{"compound": "a-SiO2 with CH3 bonded to surface Si at 4.1 groups/nm²", "system": "C atom (bonded to H, O and 2 C) of intact adsorbed AlMe2(OiPr), coverage 0.69 per nm²", "method": "r2SCAN+rVV10", "remark": "one small patch, and a learned potential made the glass", "C–H bond length [Å]": 1.09, "C–O bond length [Å]": 1.47, "shortest C–C bond length [Å]": 1.50, "longest C–C bond length [Å]": 1.51, "vertical distance above the highest heavy atom of the adsorbate-free surface [Å]": -2.0}
{"compound": "OH-terminated amorphous InGaZnO4 (6.9 OH nm⁻²)", "system": "C atom (in C2H6GaO; bonded to 2 H, C and Ga) of the adsorbed product of the step O-GaEt2* + H2O → O-GaEt(OH)* + C2H6 (earlier: GaEt3 binds at O-H and loses Et as C2H6), coverage 0.86 per nm²", "method": "r2SCAN+rVV10", "remark": "one small patch, and a learned potential made the glass; the surface is metastable, as it has a lower form; the product may have lower forms", "C–H bond length [Å]": 1.09, "C–C bond length [Å]": 1.53, "C–Ga bond length [Å]": 1.94, "vertical distance above the highest heavy atom of the adsorbate-free surface [Å]": 2.6}
{"compound": "surface-hydroxylated m-HfO2(-111) (2.3 OH_t and 2.3 OH_br per nm²)", "system": "C atom (bonded to 2 H and 2 C) of intact adsorbed (3-aminopropyl)triethoxysilane, coverage 0.76 per nm²", "method": "r2SCAN+rVV10", "remark": "partly dissociated, with a bond stretched by over 18%; a bond of the surface opens", "C–H bond length [Å]": 1.09, "C–C bond length [Å]": 1.53, "vertical distance above the highest heavy atom of the adsorbate-free surface [Å]": 1.6}
{"compound": "aluminum nitride", "system": "complex of a H interstitial defect and substitutional C on the N site, charge 0, Cs symmetry", "method": "DFT-r2SCAN", "bond length r(C–H) in the defect centre [Å]": 1.092, "net spin magnetic moment [μ_B]": 0}
{"compound": "Si(111), with one Cl on each top Si atom", "system": "C atom (in CH3; bonded to 3 H, and to Si of the surface) of reacted AlMe3 (split into C2H6AlCl (with Cl from the slab, with no bond to the surface) and CH3 (on Si)), coverage 0.87 per nm²", "method": "r2SCAN+rVV10", "remark": "other products may be lower", "C–H bond length [Å]": 1.09, "bond length between adsorbate C and surface Si [Å]": 1.89, "vertical distance above the highest heavy atom of the adsorbate-free surface [Å]": -0.1}
{"compound": "amorphous Al2O3 surface at a coverage of 7.2 F atoms per nm²", "system": "C atom (bonded to H and 2 C) of intact adsorbed acetylacetone (enol), coverage 0.90 per nm²", "method": "r2SCAN+rVV10", "remark": "one small patch, and a learned potential made the glass; the surface is metastable, as it has a lower form", "C–H bond length [Å]": 1.08, "shortest C–C bond length [Å]": 1.39, "longest C–C bond length [Å]": 1.40, "vertical distance above the highest heavy atom of the adsorbate-free surface [Å]": 1.1}
{"compound": "TiN(111) covered by 2/3 ML O + 1/3 ML OH, both on the N sites that continue the bulk lattice", "system": "C atom (in C6H16N, which has no bond to the surface; bonded to 2 H, N and C; one of 3 alike) of reacted NEt3 (turned into C6H16N (with H from the slab, with no bond to the surface)), coverage 1.08 per nm²", "method": "r2SCAN+rVV10", "remark": "an idealized termination; other products may be lower", "C–H bond length [Å]": 1.09, "C–N bond length [Å]": 1.50, "C–C bond length [Å]": 1.52, "vertical distance above the highest heavy atom of the adsorbate-free surface [Å]": 2.9}
{"compound": "pristine Ir(111)", "system": "C atom (bonded to H and 2 C, and to Ir of the surface; C-C 1.43 to 1.48 Å, C-surface Ir 2.28 Å) of intact adsorbed CpH, coverage 0.98 per nm²", "method": "r2SCAN+rVV10", "C–H bond length [Å]": 1.09, "vertical distance above the highest heavy atom of the adsorbate-free surface [Å]": 2.1}
{"compound": "1 ML H(fcc)/Ru(0001)", "system": "C atom (bonded to H, C and N; one of 2 alike) of intact adsorbed 1,3-dimethylimidazol-2-ylidene, coverage 0.99 per nm²", "method": "r2SCAN+rVV10", "remark": "at best metastable, as a reacted form is lower", "C–H bond length [Å]": 1.07, "C–C bond length [Å]": 1.34, "C–N bond length [Å]": 1.38, "vertical distance above the highest heavy atom of the adsorbate-free surface [Å]": 4.9}
{"compound": "gaseous (benzene)(1,3-cyclohexadiene)ruthenium (Ru(C6H6)(chd))", "system": "C atom (bonded to H, 2 C and Ru; C-C 1.42 to 1.43 Å, C-Ru 2.13 Å; one of 2 alike), isolated molecule", "method": "r2SCAN+rVV10", "C–H bond length [Å]": 1.08}
{"compound": "gaseous 1-methylcyclopentadiene (MeCpH)", "system": "C atom (bonded to 3 H and C), isolated molecule", "method": "r2SCAN+rVV10", "C–H bond length [Å]": 1.09, "C–C bond length [Å]": 1.49}
{"compound": "gaseous 1-ethylcyclopentadiene (EtCpH)", "system": "C atom (bonded to H and 2 C; C-C 1.35 to 1.46 Å; the lower in binding energy of 2 such), isolated molecule", "method": "r2SCAN+rVV10", "C–H bond length [Å]": 1.08}
{"compound": "bare Rh(111)", "system": "C atom (bonded to H and 2 C, and to Rh of the surface; one of 2 alike) of intact adsorbed MgCp2, coverage 1.01 per nm²", "method": "r2SCAN+rVV10", "remark": "partly dissociated, with a bond stretched by over 18%; at best metastable, as a reacted form is lower", "C–H bond length [Å]": 1.09, "shortest C–C bond length [Å]": 1.44, "longest C–C bond length [Å]": 1.46, "bond length between adsorbate C and surface Rh [Å]": 2.19, "vertical distance above the highest heavy atom of the adsorbate-free surface [Å]": 2.3}
{"compound": "bare Cu(111)", "system": "C atom (in C3H11AlN; bonded to 3 H and N; one of 3 alike) of reacted AlH3(NMe3) (split into C3H11AlN (on Cu) and H (on Cu)), coverage 1.14 per nm²", "method": "r2SCAN+rVV10", "remark": "other products may be lower", "C–H bond length [Å]": 1.09, "C–N bond length [Å]": 1.48, "vertical distance above the highest heavy atom of the adsorbate-free surface [Å]": 3.9}
{"compound": "pristine W(110)", "system": "C atom (in CH3Ga; bonded to 3 H and Ga) of reacted GaMe3 (split into CH3Ga (on W) and 2 × CH3 (on W)), coverage 0.88 per nm²", "method": "r2SCAN+rVV10", "remark": "other products may be lower", "C–H bond length [Å]": 1.09, "C–Ga bond length [Å]": 1.96, "vertical distance above the highest heavy atom of the adsorbate-free surface [Å]": 3.9}
{"compound": "bare Co(0001)", "system": "C atom (in C6H6N; bonded to H and 2 C; one of 2 alike) of the adsorbed product of the step aniline → NHPh* + H* (aniline dissociates at a bond to H), coverage 1.19 per nm²", "method": "r2SCAN+rVV10", "remark": "the product may have lower forms", "C–H bond length [Å]": 1.09, "C–C bond length [Å]": 1.43, "vertical distance above the highest heavy atom of the adsorbate-free surface [Å]": 2.1}